Calculated properties

With sX-LDA, we obtain for the (001) surface of RbAuSeS2 (space group C2/c) (13.7 Å film) an E_vac − E_VBM of 5.4 eV. Calculations on the (101) surface of tetragonal barium lead chloride (BaPbCl4) (space group P4/mmm, No. 123) (t_film = 4.1 Å) with DFT (r2SCAN) yield a γ_surf of 0.2 J m-2. Calculations on a neutral Bi vacancy (V_Bi) (8-fold site) in monoclinic Sr-Mn-Bi compound SrMnBi2 (space group C2, No. 5) (32-atom cell, μ_i = μ_i(pure element)) with DFT (r2SCAN) (remark: doubtful: it includes the strain energy of another functional's geometry) yield a ΔE_f of 0.8 eV. With HISS, we obtain for the orthorhombic In5As2Sb3(100) surface (space group Imm2, No. 44) (t_film = 9.0 Å) a theoretical min. direct gap of 1.579 eV. In the lab, bulk InAs0.4Sb0.6 (alloy, F-43m) shows an optical gap of 0.1 eV (298 K, approximate composition of gap minimum; may be raised by Moss-Burstein shift, optical absorption). With DFT (LDA), we obtain for the monoclinic Ir-Zn compound Ir3Zn7(100) surface (space group C2/m, No. 12) (t_film = 6.7 Å) a WF of 4.3 eV. With DFT-PBEsol, we obtain for the (010) surface of monoclinic strontium tin sulfide (SrSnS2) (space group Cm, No. 8) (t_film = 5.9 Å) a theoretical energy band gap of 1.4 eV. With hybrid DFT (HSE06), we obtain for orthorhombic Hg3CdSSe3 (space group Amm2, No. 38) a theoretical energy band gap of 0.3 eV. With optPBE-vdW, we obtain for a neutral Al vacancy (V_Al) in orthorhombic manganese aluminum boride (Mn3AlB4) (space group Pmmm, No. 47) (supercell of 32 atoms) a density of states within about 0.4 eV of the Fermi energy of 0.524 states/eV per atom, an electron spin polarization in an energy window around E_F of 13.40 %, a net spin magnetisation per cell of 7.684 μ_B and a max. atomic spin moment m_s of 1.500 μ_B. With MACE-MPA-0 (machine-learned potential), we obtain for the monoclinic Zr-Co-Ga compound Zr3Co2Ga4(110) surface (space group C2/m, No. 12) (t_film = 14.9 Å) a γ_surf of 1.8 J m-2. Calculations on orthorhombic mercury zinc selenide (HgZnSe2) (space group Pna21, No. 33) with Stillinger-Weber (force field) yield a cell volume per atom of 25 A^3/atom. With DFT-PBEsol, we obtain for a neutral He interstitial defect (He_i) in tetragonal Ca-Ag-In compound CaAg5In (space group I-4m2, No. 119) (supercell of 28 atoms) a density of states within about 0.4 eV of the Fermi energy of 0.358 states/eV per atom. Calculations on the (10-10) surface of Rh2Pt7 (space group P-31m) (8.2 Å film) with DFT (r2SCAN) yield a mean distance to the closest neighbouring atom of 2.646 Å, a distance between the top and bottom atomic planes of the slab of 6.722 Å and a shortest nearest-neighbor distance of 2.565 Å. Calculations on Si on a lattice site (Si_Ti) (11-fold site) in omega-titanium (1 of 36 replaced) with vdW-DF3-opt2 (remark: doubtful: it includes the strain energy of another functional's geometry) yield an energy of substitution of -1.1 eV. With hybrid DFT (HSE06), we obtain for Ge-site Sn (Sn_Ge) in tetragonal palladium nickel germanide (PdNiGe) (space group P4/nmm, No. 129) (1 of 8 replaced) a density of states within about 0.4 eV of the Fermi energy of 0.151 states/eV per atom. Calculations on the (10-10) surface of hexagonal scandium molybdenum arsenide (Sc6MoAs2) (space group P-62m, No. 189) (t_film = 6.3 Å) with DFT-PBEsol yield a density of states within about 0.2 eV of the Fermi energy of 0.931 states/eV per atom. Calculations on HfZr2Ru3Co3Al3 (space group Imm2) with r2SCAN+rVV10 yield an energy of mixing ΔE_mix (reference states: HfRuCoAl and ZrRuCoAl, both in space group F-43m) of 0.341 meV per atom. With DFT (r2SCAN), we obtain for monoclinic rubidium mercury oxide (Rb4Hg2O) (space group C2/m, No. 12) (remark: doubtful) a density of states within about 0.2 eV of the Fermi energy of 0.286 states/eV per atom. With DFT (r2SCAN), we obtain for a neutral O vacancy in SrCu3O4 (space group P4/mmm) (32-atom cell) a density of states within about 0.4 eV of the Fermi energy of 0.229 states/eV per atom, an electron spin polarization in an energy window around E_F of 8.07 %, a net spin magnetisation per cell of 4.071 μ_B and a max. atomic spin moment m_s of 0.654 μ_B. Calculations on IrWO4 (space group I41md) with DFT (r2SCAN) yield a density of states within about 0.4 eV of the Fermi energy of 0.454 states/eV per atom. Calculations on the tetragonal Nb-Ru compound NbRu3(100) surface (space group I4/mmm, No. 139) (t_film = 5.8 Å) with r2SCAN+SOC yield a theoretical energy band gap of 0.0 eV. Experiment gives bulk NbRu3 (phase not stated) a band gap of 0 eV (a metal, no gap). Calculations on Tl substituting for Al in SrNiAl2 (space group Cmcm) (1 in 16) with r2SCAN+rVV10 yield an energy of substitution of 0.7 eV. Calculations on VCu2 (space group Cmcm) with PET-OMat-S (machine-learned potential) yield a shear modulus (VRH average) of 45.40 GPa, an E_VRH of 122.5 GPa, a maximum phonon frequency at Γ (simulation cell) of 254.5 cm^-1, a Poisson's ratio (Voigt–Reuss–Hill average) of 0.349, a longitudinal wave speed c_L in a polycrystal of 4.971 km s⁻¹ and a transverse sound velocity v_t of the polycrystalline aggregate of 2.392 km s⁻¹. With OFR2, we obtain for P-site S (S_P) in monoclinic WPO5 (space group C2/c, No. 15) (1 of 4 replaced) a density of states within about 0.4 eV of the Fermi energy of 0.421 states/eV per atom. Calculations on Y-site Gd (Gd_Y) (14-fold site) in tetragonal lanthanum yttrium oxide (La2Y2O) (space group P4/mmm, No. 123) (1 of 12 replaced) with DFT-PBEsol yield an energy of substitution of 0.1 eV.